DFT results

Q: What does SCAN+rVV10 give for Mg2LaAu2Ga2 in R-3m?
A: The density of states within about 0.2 eV of the Fermi level is 0.633 states/eV per atom.

Q: What does GFN1-xTB (tight binding) give for Ti4GaC3 MAX phase?
A: The volume is 11.3 Å³/atom.

Q: What does OFR2 give for rhombohedral Sn5C4O in R-3m, rhombohedral?
A: The density of states within about 0.2 eV of the Fermi level is 0.195 states/eV per atom.

Q: What does r2SCAN meta-GGA give for In2HfZrF10 in Cm (remark: doubtful)?
A: The hole mass (harmonic mean over directions) is 1.378 m_e.